Mg2SnZnO4 (Pmm2, No. 25), Al-for-Zn substitution (Al(Zn)), 1-in-4 replacement | PET-OMat-S+D3(BJ) (machine-learned potential) | substitution energy -2.64 eV